HZO (space group Pc), Ta(Hf)-V(O), polar orthorhombic phase, Hf and Zr in alternate (001) planes, charge -2, spin 1/2, on the O site with 1 Hf and 2 Zr at a mean 2.11 Å, about C1 symmetry, nucleus: Ta with 5 O at 2.04 to 2.38 Å and 1 Zr at 2.83 Å, part of the defect and with the most spin by PBEsol on HSE06 geometries (remark: transition-metal guests' couplings missed their lab check; much of the isotropic part may be the PAW potential's error; the PAW potential made test molecules' isotropic parts too large; the orbital term is left out, and may be large; the isotropic part lacks core polarization) => ¹⁸¹Ta isotropic hyperfine constant a -13.5 MHz
monoclinic zirconium dioxide, Sr(Zr)-Ta(Zr), charge -2, spin 1/2, about C1 symmetry, nucleus: Ta with 7 O at 1.95 to 2.27 Å, part of the defect and with the most spin by DD-PBE0 on HSE06 geometries (remark: transition-metal guests' couplings missed their lab check; much of the isotropic part may be the PAW potential's error; the PAW potential made test molecules' isotropic parts too large; the orbital term is left out, and may be large; the isotropic part lacks core polarization) => ¹⁸¹Ta isotropic hyperfine constant a -490 MHz
HfO2 (space group Pca21), Mg on Hf's site next to Ta on Hf's site, charge -2, spin 1/2, about C1 symmetry, nucleus: Ta with 7 O at 1.94 to 2.40 Å, part of the defect and with the most spin by DD-PBE0 on HSE06 geometries (remark: transition-metal guests' couplings missed their lab check; much of the isotropic part may be the PAW potential's error; the PAW potential made test molecules' isotropic parts too large; the electron may be partly the host's own; the orbital term is left out, and may be large; the isotropic part lacks core polarization) => ¹⁸¹Ta isotropic hyperfine constant a -509 MHz